Calculated properties

Crystal  Symmetry  Case  Functional  ¹⁷O quadrupole coupling constant [MHz]  Voronoi spin population of the atom [electrons]
ordered Hf0.5Zr0.5O2  Pc, monoclinic  Al-vacancy pair (Al_Zr–Vac_O), polar orthorhombic phase, Hf and Zr in alternate (001) planes, charge 0, spin 1/2, on the O site with 2 Hf and 2 Zr at a mean 2.19 Å, about C1 symmetry, nucleus: O with 2 Hf at 2.14 to 2.23 Å and 2 Zr at 2.16 to 2.24 Å, 2.24 Å from the atom with the most spin  r²SCAN on HSE06 geometries  -1.27  0.054